With r2SCAN+rVV10, we obtain for rhombohedral Sc3CNF2 (space group R3m) a bulk modulus K of 99 GPa.